rutile SnO2 (space group P42/mnm), S diffusing interstitially, path: the lowest for long-range travel along one line, charge +2
functional: DFT-PBEsol
remark: a rival form or path lies close; not checked against measurements
lowest eigenvalue of the saddle-point elastic dipole tensor relative to the orientation-averaged ground state (positive for lattice expansion): -13.8 eV
middle principal value of the elastic dipole difference between the transition state and the orientational average of the ground state, positive for expansion: -5.8 eV
ΔP_max, largest principal elastic dipole of the transition state after subtracting the orientation-averaged ground-state dipole (positive for dilatation of the crystal): 4.3 eV

amorphous indium-zinc oxide (2:1 In:Zn), O atom (bonded to 2 In and 2 Zn; 2.96 Å from the defect) at an O vacancy with one H 3.3 Å away (charge -1; as H on metal; the missing O was bonded to 3 In and 1 Zn; the metals nearest to the vacant site are In at 1.8 Å, In at 1.9 Å, In at 2.0 Å, In at 3.4 Å and In at 3.5 Å)
functional: LAK on r2SCAN geometries
remark: such values missed their lab check; a learned potential made the glass; metals trap two of the electrons, and in HSE06 such forms are almost never as stable as charge +1; the sign means little, as η is near 1
¹⁷O quadrupolar coupling constant C_Q: 2.70 MHz

reaction Co(iPr-amd)2(g) + 8 O3(g) → Co(s) + 12 CO2(g) + 4 HCN(g) + 15 H2(g), iPr-amd: N,N'-diisopropylacetamidinate
functional: rev-vdW-DF2
remark: this method missed its lab check, putting depositions too far uphill
ΔEel for the reaction: -47.33 eV
reaction free energy at 200 °C with each gas at 1 bar: -64.19 eV
reaction free energy at 300 °C with each gas at 1 bar: -67.09 eV
reaction free energy at 400 °C with each gas at 1 bar: -70.01 eV

Si, Sb–Si defect pair (Sb_Si–Si_i), net spin moment of 0 μB for the +1 charge state and 1 μB for the 0, metastable (not ground-state) structure at +1 and 0
functional: r2SCAN + one-dimensional multiphonon theory with HSE06 coupling
remark: from an extrapolated curve; other routes probably dominate; such values missed their lab check badly, and real capture can be far faster
electron trapping cross-section at 300 K, direct multiphonon mechanism, trap charge +1 before capture: 9.9e-14 cm²

elementary step Mo(PF3)4* + * → Mo(PF3)3* + PF3* on Si-terminated Mo5Si3(110)
functional: rev-vdW-DF2
remark: this method puts whole depositions too far uphill
ΔEr (each adsorbed species calculated separately): -1.01 eV

La:HfO2 in the antipolar Pbca phase, 6.25 cation% La, with compensating V_O on 1.56% of O sites, coherent with the (111) plane of the polar phase at +2% biaxial strain, in its own most stable orientation, one SQS supercell (Hf30La2O63)
functional: r2SCAN+rVV10
La effective coordination number: 7.2
d_mean(La), bond length: 2.433 Å
Hf effective coordination number: 6.6
d_mean(Hf), bond length: 2.139 Å
O effective coordination number: 3.3
d_mean(O), bond length: 2.145 Å

third saddle point along the reaction path for W–O bond rupture by HF in water-solvated WO2(OH)-OWO2OH (cluster model for WO3), 6 further explicit waters, etchant at 1 mol/L, a path on which the metal first binds the new group; at this point: W-O breaks
functional: ωB97M-V/SMD//B3LYP-D4
charge of the central W in Knizia's intrinsic atomic orbital scheme: 2.14 e
intrinsic atomic orbital (IAO) charge of the departing oxygen: -0.80 e

lutetium-doped Hf0.5Zr0.5O2 in the polar Pca2_1 phase, Lu on 6.25% of cation sites with compensating V_O on 1.56% of O sites, (111) epitaxial film, biaxial strain of -2%, alloy modelled by one Hf15Zr15Lu2O63 SQS, spatially uniform switching via a tetragonal structure
functional: HSE06 on r2SCAN+rVV10 geometries
remark: not checked against measurements
switching barrier Eb: 35.9 meV per formula unit

Zr(NMe2)4 adsorbed on bare monoclinic HfO2(001), coverage 0.95 × 10¹⁴ cm⁻², molecular state
functional: rev-vdW-DF2//r2SCAN+rVV10
remark: not checked against measurements; partly dissociated, with a bond stretched by over 18%; the clean slab may have lower forms
binding energy to the surface (negative if bound): -4.43 eV

NaTaO3 perovskite, (111) film at 0% biaxial strain, space group Pnma, pseudocubic axes a ≤ b ≤ c, single domain at 0 K and fixed strain
functional: DFT-PBEsol
remark: the same calculation in r2SCAN+rVV10 missed its lab check; functionals give different space groups; the soft mode is very sensitive to the pseudopotentials
smallest principal value of the zero-frequency dielectric tensor: 139
middle principal value of the diagonalised static permittivity tensor: 175
largest principal static dielectric constant: 179

hydroxylated monoclinic ZrO2(-111) (bridging OH density 4.5 nm⁻²), band of the O-H stretch of hydrogen-bonded OH bonded to two Zr (one mode per cell) at the reacting site before the step O-HfCl3* + H2O → O-HfCl2(OH)* + HCl (earlier: HfCl4 binds at O-H and loses Cl as HCl), A_cell = 1.3 nm²
functional: DFT-PBEsol
remark: not checked against measurements; rough, from few k-points
IR band intensity per simulation cell (sum over both field directions parallel to the surface): 700 km/mol

dissociation step *CH3C(O)2CHCO → *CH3C(CH)(O)O + *CO on the (100) facet of Ir
functional: harmonic transition-state theory on optB88-vdW//rev-vdW-DF2
remark: the same calculation in rev-vdW-DF2 missed its lab check on barriers
base-10 logarithm of the forward reaction rate constant in s⁻¹ at 200 °C: 6.3
base-10 logarithm of the forward reaction rate constant in s⁻¹ at 300 °C: 7.7
base-10 logarithm of the forward reaction rate constant in s⁻¹ at 400 °C: 8.6
log10 of the backward rate constant in site⁻¹ s⁻¹ at 300 °C and unit coverages: 0.4

amorphous In3GaZn2O8 capped with amorphous Al2O3, In atom (bonded to 5 O at 2.06 to 2.34 Å; 5.3 Å from the defect's centre; 7.0 Å into the amorphous In3GaZn2O8 from the other interface) at an O vacancy with added N (charge +4; spin moment 1 μB; 6.9 Å into the amorphous In3GaZn2O8 from the interface) in a stack
functional: r2SCAN ΔSCF on HSE06 geometries
remark: atoms' shifts narrowly missed their lab check; one small model of the interface; the mean of any spin-split line; includes a wider rearrangement of the stack; an unsure alignment; atoms move off their sites
In 3d chemical shift from the average binding energy in the bulk-like region of the amorphous In3GaZn2O8 in the absence of the defect: 0.56 eV

cubic Ge (space group Fd-3m), substitutional Pt on the Ge site at the 90° Shockley partial dislocation, Burgers vector 1/6⟨112⟩, line along ⟨110⟩, glide plane (111), core structure: glide set, with the double-period reconstruction, one defect per 16.1 Å of line
functional: dielectric-dependent r2SCAN hybrid on r2SCAN geometries
remark: the same calculation in r2SCAN missed its lab check in Si; an electronic state is unsure
dislocation binding energy with the Fermi level at the middle of the band gap, positive if attractive, defect charge 0 in the bulk and -2 at the dislocation core: 0.96 eV

Mg and Si co-doped wurtzite AlN (8.33% and 8.33% of cation sites, respectively), uniform switching path through layered-hexagonal, (0001) film, ε_biax = +3%, one quasirandom Al40Mg4Si4N48 cell
functional: HSE06 on r2SCAN+rVV10 geometries
remark: not checked against measurements
switching barrier Eb: 208.3 meV per formula unit

amorphous InGaZnO4 with 6.9 OH/nm², reaction O-H* + O-Ta(NtBu)(NEt2)2* → (O)2Ta(NtBu)(NEt2)* + HNEt2 (later ligand exchange; following O-H* + Ta(NtBu)(NEt2)3 → O-Ta(NtBu)(NEt2)2* + HNEt2; the grafted Ta is bonded to two O of the surface), lateral cell area of 1.16 nm²
functional: r2SCAN+rVV10
remark: not checked against measurements; one patch of a glass that a learned potential made
ΔE_rxn (separated products): 1.32 eV
surface reaction energy excluding product desorption: 0.80 eV
desorption energy of the volatile product: 0.52 eV